At the DFT-r2SCAN level, LiTaSe3 (C2) shows a hole effective mass along b of 0.69 m0, a m*_h (27° off [101]) of 1.2 m0 and a m*_h (12° off [10−1]) of 1.9 m0.